Calculations on TiRuO4 (space group #14) (under biaxial strain of +3% in the (010) plane) with MACE-MPA-0 (machine-learned potential) yield a V/N of 10 Å3/atom. Calculations on ordered Sn0.5Ge0.5Se0.5Te0.5 (space group #160) (+1% [0001] uniaxial strain) with DFT (LDA) yield a V/N of 26 Å3/atom. With DFT (PBEsol), we obtain for Hf2TiCN2 (space group I4mm) (+0.5% biaxial strain in the (001) plane) a V/N of 11 Å3/atom. With DFT (r2SCAN), we obtain for AgCuIn (space group #107) (+0.5% [001] uniaxial strain) a V/N of 17 Å3/atom.